DFT results

Within the RPA on a second structure type (on r2SCAN's orbitals), AgI (silver(I) iodide) (F-43m) (type: rock salt) is found to have a relative energy of the rock-salt form by the RPA of 21 meV per atom and an absolute RPA energy difference from the rock-salt form of 21 meV per atom.
wurtzite lithium bromide was studied in the RPA on a second structure type (on r2SCAN's orbitals), where its relative energy of the rock-salt form by the RPA equals 3 meV per atom.
Within the RPA on a second structure type (on r2SCAN's orbitals), wurtzite lithium chloride (type: rock salt) is found to have a relative energy of the rock-salt form by the RPA of -5 meV per atom.
Within the RPA on a second structure type (on r2SCAN's orbitals), zinc-blende silver(I) bromide (type: rock salt) is found to have a relative energy of the rock-salt form by the RPA of -52 meV per atom and an absolute RPA energy difference from the rock-salt form of 52 meV per atom.